Within r²SCAN on r²SCAN+rVV10 geometries, reacted SiH2Cl2 (split into ClH2Si (on Ta) and Cl (on Ta)) on structurally distorted (100)-oriented cubic TaN with a bare surface (at a coverage of 0.65/nm²) (remark: the thin slab distorts; the surface is metastable, as it has a lower form; other products may be lower) is found to have a work function after adsorption of 3.92 eV.

Intact adsorbed butanal on pristine Ru(0001) (at a coverage of 0.99/nm²) was studied in r²SCAN on r²SCAN+rVV10 geometries, where its work function after adsorption equals 4.31 eV.